Computed values

Task: estimate the r2SCAN+rVV10 result for the reaction In(CH3)3(g) → In(CH3)2* + CH3* (dissociative adsorption; In(CH3)2 goes to the N atom and CH3 to the Ga atom) at two bonded surface atoms (bare Ga and bare N) on clean GaN(11$\bar{2}$0) surface (1.14 nm² supercell).
Answer: ZPE(TS) − ZPE(adsorbed state) -0.05 eV, zero-point vibrational energy (ZPVE) correction to the TS energy, relative to the separated reactants 0.02 eV, ZPE contribution to the adsorption energy of the precursor state before reaction 0.08 eV and ZPE contribution to the overall reaction energy, from the separated reactants to the product 0.07 eV

Q: What does r2SCAN+rVV10 give for the etch step (*O)2SiF2 + HBr(g) → (*O)SiBrF2 + *OH (HBr breaking the Si-O back bond) on α-quartz SiO$_2$(0001) surface with 9.7 geminal OH groups per nm² (cell area 1.44 nm²) (remark: charges from the smooth valence density)?
A: The Bader charge of the reacting O atom at the transition state is -1.52 e, the Bader charge of the reacting Si atom at the transition state is 3.16 e, the Bader charge of the reacting Br atom at the transition state is -0.65 e and the Bader charge of the reacting H atom at the transition state is 0.67 e.

Task: estimate the B2GP-PLYP-D3(BJ)//ωB97X-D3(BJ) result for the gas-phase dissociative electron attachment e⁻ + Mo(NtBu)Me2 → Mo(NtBu)Me + CH3⁻ (remark: not checked against measurements).
Answer: thermochemical threshold at 0 K 2.72 eV

Q: What does optB88-vdW//rev-vdW-DF2 give for cyclo[CCCCHCH]* → CCHCHCC* on Al-terminated RuAl(100) (remark: not checked against measurements)?
A: The reaction energy with each species adsorbed separately is 0.52 eV.